Simulation summary

Task: estimate the RPBE//r²SCAN+rVV10 result for the etch step (*Cl)3(*O)(*OH)ZrCl → the surface without it + ZrCl4(g) (ZrCl4 leaving; once the site has reacted with 4 HCl) on pristine (001) facet of monoclinic-phase ZrO2 (1.07 nm² cell) (remark: not checked against measurements; the surface is metastable, as it has a lower form).
Answer: rxn energy (to sep. products) 0.29 eV

Task: estimate the HSE06 on r²SCAN geometries result for an O atom (bonded to 1 Ga and 3 Zn at 1.86 to 2.06 Å) in amorphous Ga-Zn oxide (Ga:Zn = 1:2) (defect-free, quenched sample 3) (remark: such values missed their lab check; a learned potential made the glass).
Answer: ¹⁷O NMR quadrupolar coupling parameter C_Q -2.84 MHz

Q: What does DD-PBE0 on HSE06 geometries give for B on Al's site next to interstitial H in wurtzite AlN (P63mc) (charge 0, spin 1/2, about Cs symmetry) (remark: this charge is never the stable one)?
A: The total spin-up minus spin-down population of the Al atoms is 0.23 electrons, the total spin-up minus spin-down population of the B atoms is 0.49 electrons, the total spin-up minus spin-down population of the H atoms is 0.03 electrons and the total spin-up minus spin-down population of the N atoms is 0.25 electrons.

Q: What does PBEsol ΔSCF on r²SCAN+rVV10 geometries give for a Si atom (in C3H9Si; bonded to 3 C, and to F of the surface) of reacted SiMe3Cl (split into C3H9FSi (with F from the slab, with no bond to the surface) and Cl (on Ga)) on GaN(10-10), with one F on each top Ga and one H on each top N (coverage 1.01 per nm²) (remark: not checked against measurements; other products may be lower)?
A: The ΔBE(Si 2p3/2) vs. Si bonded to 3 C and 1 Cl in Me3SiCl(g) is 0.01 eV.

Q: What does ωB97X-D3(BJ) give for the transition state of the gas-phase oxidative addition Ir(hfac)(CO) + CH4 → IrH(hfac)(CH3)(CO) (singlet path, step 2 of 2; hfac: hexafluoroacetylacetonate)?
A: The absolute value of the imaginary frequency is 616 cm⁻¹ and the net charge of the first reactant fragment from Hirshfeld population analysis is -0.09 e.

Task: estimate the HSE06 on r²SCAN geometries result for an O atom (bonded to 1 In and 2 Ga; 2.68 Å from the defect) at an O vacancy (charge +2; the missing O was bonded to 2 In and 1 Ga; nearest metals In at 2.1 Å, In at 2.4 Å, Ga at 2.8 Å, Ga at 3.1 Å and Zn at 3.3 Å) in amorphous In-Ga-Zn oxide (In:Ga:Zn = 2:3:1) (remark: such values missed their lab check; a learned potential made the glass; includes a lasting rearrangement of the glass).
Answer: ¹⁷O NMR quadrupolar coupling parameter C_Q 6.77 MHz

Q: What does DFT-HSE06 give for the Zn_{Sn} defect in rutile tin(IV) oxide (P4_2/mnm) (net spin 2 μB at charge 0 and 1 μB at charge -1) (remark: the same atoms are lower as another defect)?
A: The mass-weighted structural difference ΔQ = (Σ m_i ΔR_i²)^½ between charge states 0 and -1 is 3.34 amu^½ Å and the max. atomic displacement, 0/-1 is 0.18 Å.

Q: What does ωB97X-D3(BJ) give for gaseous SeH(NHtBu) (name: (tert-butylamido)hydridoselenium)?
A: The ZPVE is 4.012 eV.

Task: estimate the DFT-r2SCAN result for an O atom (bonded to 3 In and 1 Zn; 2.84 Å from the defect) at an O vacancy (charge 0; the missing O was bonded to 2 In and 2 Zn; nearest metals Zn at 1.7 Å, In at 1.9 Å, In at 2.3 Å, Zn at 2.3 Å and Zn at 2.9 Å) in amorphous In-Zn oxide (In:Zn = 1:5) (remark: such values missed their lab check; a learned potential made the glass; it may ionize in a larger cell).
Answer: ¹⁷O NMR quadrupolar coupling parameter C_Q 2.75 MHz and asymmetry η_Q of the quadrupole coupling tensor 0.88

Q: What does optB88-vdW//rev-vdW-DF2 give for the reaction Rh(C2H4)2(acac)(g) + 1/2 CH3OH(g) → Rh(s) + Hacac(g) + 2 C2H4(g) + 1/2 HCHO(g) (Hacac: acetylacetone (enol), acac: acetylacetonate) (remark: this method missed its lab check, putting depositions too far uphill)?
A: The reaction energy without zero-point or thermal corrections is 0.57 eV, the reaction free energy at 200 °C with each gas at 1 bar is -1.13 eV, the reaction free energy at 300 °C with each gas at 1 bar is -1.44 eV and the reaction free energy at 400 °C with each gas at 1 bar is -1.75 eV.

Q: What does r²SCAN-D4/SMD//B3LYP-D4 give for the aqueous cleavage of the Si-Ge bond of SiH(GeH3)2-GeH3 (a cluster model of SiGe) by F⁻ with NH4⁺ (3 further explicit waters, etchant at 1 mol/L, its parts already together, associative path) (remark: this method missed its lab check; no saddle was found, so a constrained structure stands in for it)?
A: The ΔG of TS2 vs. separated reactants (Si–Ge cleavage, 25 °C) is 94.5 kJ mol⁻¹.

Task: estimate the RPBE ΔSCF on r²SCAN+rVV10 geometries result for an Al atom (bonded to O and 2 C) of intact adsorbed AlMe2(OiPr) on bare Al(111) (coverage 0.91 per nm²) (remark: not checked against measurements).
Answer: core-level Al 2p3/2 binding-energy shift (relative to Al bonded to O and 2 C in gaseous AlMe2(OiPr), after adding the adsorbate-free surface's work function) -2.42 eV

Q: What does HSE06 on r²SCAN geometries give for Be-on-Ga substitution at the As-core perfect 60° dislocation of gallium monoarsenide (F-43m) (Burgers vector 1/2⟨110⟩, line along ⟨110⟩, glide plane (111), core structure: glide set, with a 5/7 ring and a single period, one defect per 16.0 Å of line) (remark: the same calculation in r2SCAN missed its lab check in Si; includes the potential of a charged line, which depends on the cell)?
A: The binding energy to the dislocation (positive = attractive) at a Fermi level 0.17 eV above the VBM is 0.92 eV and the binding energy to the dislocation (positive = attractive) at a Fermi level 1.08 eV above the VBM is 0.06 eV.

Q: What does rev-vdW-DF2 give for the Ni_n cluster (n = 2) on silylated α-cristobalite SiO2(101) (OSiMe3 coverage 2.4 nm⁻², OH coverage 2.4 nm⁻²) (lowest form found, unreacted with the surface) (remark: the same calculation in r2SCAN+rVV10 missed its lab check; an atom lies within the surface; rests on an intact structure that is metastable against reacting with the surface)?
A: The per-atom energy with the bulk metal as zero is 2.94 eV.

Q: What does TASK on r²SCAN+rVV10 geometries give for a shorted capacitor of wurtzite Al0.67Sc0.33N (0001) between Ru(0001) electrodes (8 cation planes thick, ordered alloy with zigzag chains of the rarer cation, hcp Ru strained to fit the film, abrupt single-domain model, with 1 N added for each outermost cation at its top interface, polarized away from the top interface) (remark: the same calculation in HSE06 missed its lab check)?
A: The conduction-band offset from the electrode Fermi level (P away from the interface) is 3.04 eV, the electron Schottky barrier height with polarization pointing toward the interface is 2.00 eV, the Φ_p (P pointing away from the interface) is 0.70 eV and the depth of the valence-band maximum below the electrode Fermi level (P toward the interface) is 1.74 eV.

Task: estimate the HSE06-D3(BJ)//r²SCAN+rVV10 result for the etch step (*Ge)SiH(OH)2 + HF(g) + H2O(g) → *GeH + H2O(g) + SiHF(OH)2(g) (HF breaking the last Si-Ge back bond, with H2O as the proton's relay) on H/Ge(111) at a coverage of one H on every top-layer Ge atom (1.25 nm² cell) (remark: not checked against measurements).
Answer: co-adsorption energy of the two reactant molecules (negative if bound) -1.07 eV, overall reaction energy (isolated reactants to isolated products) -0.99 eV, energy of the adsorbed products relative to the separated reactants -1.69 eV and ΔE_des for removal of both gas-phase products 0.70 eV

Task: estimate the rev-vdW-DF2 result for atomic F on the Al-terminated θ-CuAl2(001) surface (1.4 F atoms/nm², most stable site) (remark: not fully relaxed).
Answer: vibrational wavenumber of F in the frozen host (lowest of its three modes) 63 cm⁻¹, second lowest of the three F normal-mode frequencies in a rigid host 120 cm⁻¹ and F local vibrational mode (LVM) frequency, highest of three, host frozen 554 cm⁻¹

Q: What does DFT-r2SCAN give for an O atom (bonded to 1 In, 1 Ga and 2 Zn; 2.19 Å from the defect) at interstitial H (charge +1; as a hydroxyl; nearest metals Zn at 2.4 Å, Ga at 2.6 Å, Zn at 2.6 Å, Zn at 2.7 Å and In at 2.8 Å) in non-crystalline In–Ga–Zn oxide with [In]:[Ga]:[Zn] = 5:1:6 (remark: not checked against measurements; a learned potential made the glass; without the cell's charged background, about 0.2 eV higher per unit of positive charge; with the core hole its sign may differ)?
A: The O 1s binding energy shift in the initial-state approximation, relative to the O mean in the pristine film is 0.53 eV and the initial-state O 1s core-level binding energy shift relative to the same atom in the defect-free structure is 0.08 eV.

Task: estimate the DFT-r2SCAN result for the Li_{C} defect in 4H-carborundum (4H polytype, quasi-cubic (k) C site, charge +1, Li relaxed off the site, like an interstitial beside a vacancy).
Answer: d(Li–Si) for the 7th closest Si atom among the neighbours of Li and of its initial site 3.53 Å and radial force constant for the 7th shortest Li–Si contact (counting Si atoms neighbouring Li or its unrelaxed site) 0.2 eV/Å²

Q: What does HISS give for near-interface Ga dangling bond (N3 backbonds) + SH, SiO2 on polar Al0.25Ga0.75N (0.6 Å into the Al0.25Ga0.75N from interface 1, the metal face, (0001), of Al0.25Ga0.75N against SiO2) (remark: one site in one model; shallow levels aren't counted; a lower structure may be missing; the passivant also bonds to other atoms; the passivant doesn't stay bonded at the defect; the defect moves or rebonds away from this site; a nearby site is lower; a lower state of another sort isn't counted; its depth differs with its charge)?
A: The thermodynamically stable charge state for E_F at the Al0.25Ga0.75N valence band maximum is 2 e and the q(E_F = E_CBM), Al0.25Ga0.75N is 0.00 e.

Q: What does ωB97X-D3(BJ) give for the gas-phase protolysis SiF4 + (CH3)3CNH2 → SiF3NHC(CH3)3 + HF?
A: The S(TS) − S(separated reactants) at 298 K and 1 bar on the singlet spin surface is -164.0 J/(mol K) and the ZPE(TS) − ΣZPE(isolated reactants) for the singlet path is -4.4 kJ mol⁻¹.

Q: What does TASK on r²SCAN geometries give for rutile GeO2 (P42/mnm) doped with Cl on 2.08% of the O sites (1.5×10²¹ cm⁻³) (periodic array of neutral dopants, at the undoped r2SCAN lattice, no spin-orbit coupling) (remark: not checked against measurements)?
A: The no. of mobile electrons per dopant atom is 1.

Task: estimate the rev-vdW-DF2 with HSE06 band edges result for the Ni_{Ge} defect in rutile germanium(IV) oxide (with the pure elements as reservoirs) (remark: not checked against measurements).
Answer: energy of defect formation with the Fermi level at the gap centre 3.11 eV and equilibrium charge state for a mid-gap Fermi level 0.00 e

Q: What does ωB97M-V without VV10//ωB97X-D3(BJ) give for gaseous Ga(NH2)(NHtBu)2 (name: amidobis(tert-butylamido)gallium)?
A: The electric dipole moment is 0.74 D.